* C-type Y2O3, F(O)-F(O), charge -1, spin 1/2, about C1 symmetry, nucleus: Y with 4 O at 2.19 to 2.34 Å and 1 F at 2.34 Å, with the most spin: DD-PBE0 on HSE06 geometries (remark: hardly checked against measurements for such a metal; the orbital term is left out, and may be large; the isotropic part lacks core polarization) ⁸⁹Y isotropic hyperfine coupling constant -53.0 MHz, ⁸⁹Y uniaxial hyperfine constant (A∥ − a_iso)/2 -2.90 MHz
* non-passivated silicon(111)-(2×2) bearing adatoms and rest atoms, etch step CF3I(g) → CF3 (on 1 Si) + I (on 1 Si) (CF3I breaking its C-I bond), cell area 1.54 nm²: HSE06-D3(BJ)//r2SCAN+rVV10 (remark: not checked against measurements) ΔE‡ relative to the adsorbed state 0.39 eV, transition-state energy relative to the separated reactants -0.18 eV, E_a,rev 3.21 eV
* rutile SnO2 (P42/mnm, No. 136), point defect Os(Sn), spin-polarized, total moment 3 μB at charge state +1 and 2 μB at charge state 0: HSE06 (remark: such barriers missed their lab check, and real ones can be far lower) classical e⁻ capture barrier (CCD curve crossing, q_initial = +1) 0.00 eV, nonradiative electron capture barrier in the Marcus approximation, charge state +1 before capture 0.00 eV, classical h⁺ capture barrier (CCD curve crossing, q_initial = 0) 0.80 eV, Marcus barrier for valence-band hole capture by the 0 charge state 0.78 eV
* AlN(0001) with a 3:4 ratio of adsorbed F to top-layer Al, Si atom (bonded to 4 H) of intact adsorbed SiH4, adsorbate coverage of 1.00 per nm²: PBEsol ΔSCF on r2SCAN+rVV10 geometries (remark: not checked against measurements; the slab has an unscreened polarization field; a bond of the surface opens) Si 2p3/2 binding energy shift relative to Si bonded to 4 H in gas-phase SiH4 -0.10 eV
* Si dangling bond (backed by two O and one Si) with added SH near the interface of SiO2 on Si0.75Ge0.25(110) strained to Si, within non-crystalline SiO2, 1.4 Å from interface no. 1: r2SCAN (remark: one site in one model; the site was built around H, so may be tight; a lower structure may be missing; its depth differs with its charge; not checked against measurements) E_b (positive if bound) relative to an isolated SH radical at fixed charge 0 3.12 eV, E_b (positive = bound) vs. free SH radical, E_F = E_VBM of Si0.75Ge0.25 3.07 eV, binding energy of SH relative to the free radical (positive = bound), Fermi energy at the Si0.75Ge0.25 gap centre 3.12 eV, binding energy (positive if bound) relative to a free SH radical, Fermi level at the CBM of Si0.75Ge0.25 3.12 eV
* Ge(111), with one H on each top Ge atom, etch step (*Ge)3GeCl + H2O(g) → (*Ge)2GeCl(OH) + *GeH (H2O breaking the Ge-Ge back bond), 1.25 nm² cell: HSE06-D3(BJ)//r2SCAN+rVV10 (remark: not checked against measurements) E_ads before reaction (negative = bound) -0.22 eV, energy change from the separated reactants to the product 0.94 eV
* perovskite SrTiO3 with 2 Nd for Sr and 2 Al for Ti in 8 formula units, one quasi-random cell, stress-free, space group Amm2, pseudocubic axes a ≤ b ≤ c, single domain at 0 K and fixed strain: LDA (remark: the same calculation in r2SCAN+rVV10 missed its lab check; functionals disagree on whether it's polar; the cell is polar, so this may be a frozen ferroelectric's response; omits the quantum motion that keeps real SrTiO3 non-polar) large-signal permittivity along a over ±1 MV/cm 111, electric-field-induced polarisation in the a direction at 1 MV/cm 9.70 μC/cm², W_st (1 MV/cm, E ∥ a) 3.81 J/cm³
* β-Si3N4(0001) with 6.0 NH2 and 6.0 NH per nm², etch step (*N)SiF3 + PF3(g) → *N(PF2) + SiF4(g) (PF3 breaking the last Si-N back bond; once the site has reacted with 2 HF), 1.50 nm² cell: HSE06-D3(BJ)//r2SCAN+rVV10 with a ωB97M-V cluster correction (remark: not checked against measurements; a better way to the gas may need less) desorption energy of the gas-phase product 0.26 eV
* SiH3N(CH3)2(a) → SiH2N(CH3)2(a) + H(a) on Ti5Si3(0001)-Si/Ti: harmonic transition-state theory on RPBE//rev-vdW-DF2 (remark: the program warned about an electronic state; it probably has a faster way to split) log10 k_f(200 °C) in s⁻¹ 9.5, log10 k_f(300 °C) in s⁻¹ 10.2, log10 k_f(400 °C) in s⁻¹ 10.6, log10(k_rev/s⁻¹) at 300 °C, per site at unit coverages 0.2, base-10 logarithm of the reactive sticking coefficient at 300 °C 0.0
* reaction Rh(EtCp)(cod)* → Rh(cod)* + (EtCp)* on Rh(211) precovered with 11.2 H per nm², 1.78 nm² cell, cod: 1,5-cyclooctadiene: RPBE//rev-vdW-DF2 TS energy vs. gas-phase reactant 1.14 eV
* amorphous In-Ga-Zn-O (In:Ga:Zn = 1:1:2), Zn atom (bonded to 4 O; 3.77 Å from the defect) at interstitial H (charge -1; as H on metal; nearest metals Zn at 1.6 Å, Ga at 1.7 Å, Ga at 3.5 Å, In at 3.5 Å and In at 3.6 Å): r2SCAN (remark: not checked against measurements; a learned potential made the glass; usually not the lowest form at this charge; without the cell's charged background, about 0.2 eV higher per unit of positive charge; with the core hole its sign may differ) initial-state Zn 1s core-level binding energy shift relative to the Zn average in the defect-free film 0.56 eV, initial-state ΔBE(Zn 1s) vs. the same atom without the defect -0.12 eV
* Mo3Si (Pm-3n), N trapped at a vacancy of Si, N next to 4 Mo, one Mo atom moved from its own site to a site of Si: r2SCAN (remark: not checked against measurements) interstitial N–vacancy binding energy without zero-point correction (positive = attractive) 2.13 eV, E_bind(N_i–vacancy) incl. ZPE (attraction positive) 2.14 eV
* tetragonal ZrSiO4 (I41/amd, No. 141), point defect Ce(Si): r2SCAN with HSE06 band edges (remark: less sure for a partly filled d or f shell; the host's gap may be too narrow; not checked against measurements) (0/1−) charge transition level above the VBM 4.76 eV, (0/1−) charge transition level below the CBM 1.69 eV
* indium gallium oxide (amorphous, 3 In per 1 Ga), In atom (bonded to 5 O; 3.44 Å from the defect) at interstitial H (charge +1; as a hydroxyl; nearest metals In at 2.5 Å, In at 2.7 Å, In at 2.9 Å, In at 3.2 Å and In at 3.3 Å): HSE06 on r2SCAN geometries (remark: such values missed their lab check, which had only other elements; a learned potential made the glass) nuclear quadrupole interaction constant C_Q(¹¹⁵In) 209 MHz
* decomposition of adsorbed Co(CO)2(NO) to adsorbed Co(CO)(NO) and adsorbed CO on Co/Si-terminated CoSi2(110): rev-vdW-DF2 (remark: this method missed its lab check; the saddle has no imaginary mode on a rigid slab) activation energy from the adsorbed reactant 0.00 eV
* bare GaN(10-10), C atom (bonded to 3 H, and to Ga of the surface) of intact adsorbed AlMe3, coverage 1.01 per nm²: r2SCAN ΔSCF on r2SCAN+rVV10 geometries (remark: its lab check passed, but had no case like this; partly dissociated, with a bond stretched by over 18%; at best metastable, as a reacted form is lower) C 1s BE (vs. E_vac of the adsorbate-free surface, one-point calibration to experiment) 289.26 eV
* MgO, N(O)-N(O), charge +1, spin 1/2, about D2h symmetry, nucleus: Mg with 4 O at 1.95 to 2.20 Å and 2 N at 1.97 Å, 1.97 Å from the atom with the most spin, mean of 2 alike: DD-PBE0 on HSE06 geometries (remark: this charge is never the stable one; the isotropic part lacks core polarization) A_iso(²⁵Mg) 2.21 MHz, ²⁵Mg axial hyperfine parameter b (A∥ = a + 2b) -0.28 MHz
* heavily H-doped In2O3 (Ia-3) with 1.04% substitution on the O sublattice (4.8×10²⁰ cm⁻³), non-SOC calculation, ordered array of neutral impurities, host at its undoped r2SCAN lattice constants: LAK on r2SCAN geometries (remark: not checked against measurements) cell volume times rms matrix element of the dopant potential between conduction states separated by 0.54 Å⁻¹ and lying 0.99 eV from the band edge 150 eV Å³
* Ge-site-doped SiGe (F-43m) with 3.7×10²⁰ Pb atoms per cm³ (1.56% of that sublattice), ordered alloy, periodic array of neutral dopants, at the undoped r2SCAN lattice, site symmetry -43m: r2SCAN (remark: not checked against measurements) mean NN distance d_NN of Pb 2.574 Å, Pb off-centering distance 0.00 Å, mean nearest-neighbour distance at the substitution site in the pristine host 2.402 Å
* gallium zinc oxide (amorphous, 5 Ga per 1 Zn), O atom (bonded to 2 Ga and 1 Zn; 3.95 Å from the defect) at an O vacancy (charge +2; the missing O was bonded to 2 Ga and 2 Zn; nearest metals Ga at 2.2 Å, Ga at 2.4 Å, Zn at 2.5 Å, Zn at 2.8 Å and Ga at 3.4 Å): r2SCAN (remark: such values missed their lab check; a learned potential made the glass) ¹⁷O NMR quadrupolar coupling parameter C_Q 5.23 MHz, asymmetry parameter of the nuclear quadrupole interaction 0.29
* amorphous In-Ga-Zn oxide (In:Ga:Zn = 2:3:1), O atom (bonded to 3 Ga; 2.56 Å from the defect) at an O vacancy (charge 0; the missing O was bonded to 1 In and 2 Ga; nearest metals Ga at 1.6 Å, In at 1.7 Å, Ga at 2.8 Å, Ga at 3.2 Å and Ga at 3.6 Å): HSE06 on r2SCAN geometries (remark: such values missed their lab check; a learned potential made the glass; includes a lasting rearrangement of the glass) ¹⁷O NMR quadrupolar coupling parameter C_Q 3.64 MHz
* AlH2Br* → AlHBr* + H* on D0₂₃-ZrAl3(110), Al-terminated: harmonic transition-state theory on RPBE//rev-vdW-DF2 log10 k_f(200 °C) in s⁻¹ 10.1, log10 k_f(300 °C) in s⁻¹ 10.7, log10 k_f(400 °C) in s⁻¹ 11.2, log10(k_rev/s⁻¹) at 300 °C, per site at unit coverages 11.6, base-10 logarithm of the reactive sticking coefficient at 300 °C 0.0
* amorphous In-Ga-Zn oxide (In:Ga:Zn = 2:1:3), O atom (bonded to 3 In and 1 Ga; 3.67 Å from the defect) at interstitial H (charge +1; as a hydroxyl; nearest metals In at 2.5 Å, In at 2.6 Å, Ga at 2.6 Å, Zn at 2.7 Å and In at 2.7 Å): LAK on r2SCAN geometries (remark: such values missed their lab check; a learned potential made the glass) ¹⁷O NMR quadrupolar coupling parameter C_Q 3.33 MHz
* BN (F-43m), Co migration by the interstitial mechanism, path: the lowest for long-range travel, charge +1: HSE06 (remark: a rival form or path lies close; not checked against measurements) lowest principal component of the activation elastic dipole tensor, transition state minus the orientation average of the ground state (positive if the crystal expands) -14.5 eV, second-largest eigenvalue of the migration dipole tensor P_sad − ⟨P_gs⟩, ground state averaged over its orientations, positive sign for dilation 10.4 eV, highest principal value of the activation elastic dipole tensor (saddle point minus orientation-averaged ground state, positive for expansion) 22.1 eV